Simulation summary

formula & theory & remark & κAF at 300 K [W/m-K] & thermal diffusivity D at T = 300 K [mm²/s] \\
\hline
amorphous La0.32Nb0.28Zr0.28Bi0.12Ox & r2SCAN+rVV10 & a learned potential made the glass; this method failed its lab check; its conductivities tend to be low & 0.745 & 0.331 \\
amorphous Ta52Nb41Ge7 oxide & r2SCAN+rVV10 & a learned potential made the glass; this method failed its lab check; its conductivities tend to be low & 0.668 & 0.322 \\
amorphous Ge–Te–S (15 at.% Ge, 15 at.% Te and 70 at.% S) & r2SCAN+rVV10 & a learned potential made the glass; this method failed its lab check; its conductivities tend to be low & 0.154 & 0.117 \\
amorphous indium zinc oxide (Zn/(In+Zn) = 0.31) & r2SCAN+rVV10 & a learned potential made the glass; this method failed its lab check; its conductivities tend to be low & 0.826 & 0.320 \\
amorphous Si0.66Zr0.23Zn0.11Ox & r2SCAN+rVV10 & a learned potential made the glass; this method failed its lab check; its conductivities tend to be low & 0.748 & 0.394 \\
amorphous hafnium lanthanum aluminum oxynitride (Hf0.71La0.23Al0.06O1.006N0.566) & r2SCAN+rVV10 & a learned potential made the glass; this method failed its lab check; its conductivities tend to be low & 0.749 & 0.326 \\
amorphous Al57Zn19Na14Si10 oxide & r2SCAN+rVV10 & a learned potential made the glass; this method failed its lab check; its conductivities tend to be low & 1.01 & 0.426 \\
amorphous Ge–Te–Se (13 at.% Ge, 32 at.% Te and 55 at.% Se) & r2SCAN+rVV10 & a learned potential made the glass; this method failed its lab check; its conductivities tend to be low & 0.131 & 0.107 \\
amorphous Ge31As28Se41 & r2SCAN+rVV10 & a learned potential made the glass; this method failed its lab check; its conductivities tend to be low & 0.173 & 0.122 \\
amorphous Si–C–O–H (44 at.% Si, 19 at.% C, 7 at.% O and 30 at.% H, mass density 2.209 g cm⁻³) & r2SCAN+rVV10 & a learned potential made the glass; this method failed its lab check; its conductivities tend to be low & 0.618 & 0.331 \\
amorphous Si0.68Ca0.32Ox & r2SCAN+rVV10 & a learned potential made the glass; this method failed its lab check; its conductivities tend to be low & 0.827 & 0.431 \\
amorphous LaTiOx (La:Ti = 80:20) & r2SCAN+rVV10 & a learned potential made the glass; this method failed its lab check; its conductivities tend to be low & 0.745 & 0.344 \\